Simulation summary

AlPd2, (001) thin film, ca. 15 Å thick
functional: HSE06
calculated electronic band gap: 0.00 eV

Au4Si, (110) thin film, ca. 8 Å thick
functional: HISS+SOC
calculated electronic band gap: 0.00 eV

Pt2PdSi4 [R-3m], (11-20) surface, 9.6 Å film
functional: HSE06
calculated electronic band gap: 0.00 eV

tetragonal Ge2Ir2Tb [P4/nmm]
functional: HSE06
calculated electronic band gap: 0.00 eV

Cl6HfRb2, (10-11) thin film, ~12 Å slab cut parallel to the {111} planes of the cubic parent structure
functional: HSE06
calculated electronic band gap: 5.58 eV

hexagonal Al3Nb2Rh [P6_3/mmc]
functional: r2SCAN
calculated electronic band gap: 0.00 eV

monoclinic Cu3O4Ti [Cm], (010) face, t_film = 5.9 Å
functional: HSE06
remark: doubtful: the gap is so narrow that the bands may be crossed or inverted
calculated electronic band gap: 0.09 eV
experiment: bulk Cu3O4Ti (phase not stated): optical gap = 2.15 eV (powder, Tauc plot with exponent 1/2, UV-Vis DRS Tauc plot)

α-OsP4 [P21/c], (010) surface, 18.7 Å film
functional: MVS
calculated electronic band gap: 0.79 eV
experiment: bulk OsP4 (r, CdP4 type, P21/c): band gap = 0.4 eV (powder, 300 to 500 K, thermal gap, twice the resistivity activation energy, resistivity vs temperature)

tetragonal As2Mg2Pt5 [P4/mmm]
functional: HSE06
calculated electronic band gap: 0.00 eV

orthorhombic Ge3Ni4Pd4Sn [Fmm2]
functional: HSE06
calculated electronic band gap: 0.00 eV

tetragonal As2CuU [P4/nmm], (100) face, t_film = 3.9 Å
functional: HSE06
calculated electronic band gap: 0.00 eV

ZnWO4 [P21/c], (001) surface, 5.1 Å film
functional: PBEsol
calculated electronic band gap: 2.66 eV